Calculated properties

monoclinic Bi1 Ge1 O6 Ta1 in Cc, No. 9 by r2SCAN+rVV10 → average volume per atom 13.3 Å^3/atom
tetragonal Co2 Sn2 Th1 in I4/mmm, No. 139 by DFT (r2SCAN) → ρ 9.68 g/cm^3, formation energy with respect to competing phases 114 meV/atom, cohesive energy (E_coh) 4.62 eV atom⁻¹, DOS at the Fermi level 0.56 per eV per atom
hexagonal Al3 H2 Lu3 Ni3 in P-62m, No. 189 by DFT (r2SCAN) → average volume per atom 14.2 Å^3/atom
monoclinic Fe1 O5 Rb2 V1 in P2_1, No. 4 by DFT (r2SCAN) → E_f -2.23 eV atom⁻¹